Computed values

4Hb-tantalum disulfide was studied in HSE06+D3(BJ), where its N(E) within ~0.4 eV of E$_{F}$ equals 0.405 states/eV per atom. Within TM, ScMnPb (space group No. 194) is found to have a N(E) within ~0.4 eV of E$_{F}$ of 0.830 states/eV per atom, a spin polarization around the Fermi energy of -44.70 % and a highest spin magnetic moment among all atomic sites of 3.246 Bohr magnetons. Pb3Si3Ge2 (space group Pmm2) was studied in optB88-vdW, where its N(E) within ~0.4 eV of E$_{F}$ equals 0.213 states/eV per atom, its G$_{H}$ equals 20.12 GPa, its VRH Young's modulus equals 51.97 GPa, its maximum phonon frequency at Γ (simulation cell) equals 327.5 cm-1, its ΔH$_{mix}$ relative to Pb$_{3}$Ge$_{5}$ (Pmm2) and Pb$_{3}$Si$_{5}$ (Pmm2) equals 30.41 meV atom⁻¹ and its Hill-averaged Poisson ratio equals 0.292. Within HSE06, Ta$_{10}$AgAu (space group No. 12) is found to have a N(E) within ~0.4 eV of E$_{F}$ of 0.738 states/eV per atom. Ta2CoRu5 (space group I4/mmm) was studied in HISS, where its N(E) within ~0.4 eV of E$_{F}$ equals 0.733 states/eV per atom. Within LDA, ZrSc$_{2}$Fe$_{3}$Pt$_{6}$ (space group No. 12) is found to have a N(E) within ~0.4 eV of E$_{F}$ of 0.830 states/eV per atom, a spin polarization around the Fermi energy of -77.63 % and a highest spin magnetic moment among all atomic sites of 2.438 Bohr magnetons. Within HSE12+SOC, Ba1 Ge2 Pd1 Si1 (space group Fmm2, #42) is found to have a N(E) within ~0.4 eV of E$_{F}$ of 0.296 states/eV per atom. Within HSE06, PtCuTe$_{4}$ (space group No. 10) is found to have a N(E) within ~0.4 eV of E$_{F}$ of 0.360 states/eV per atom.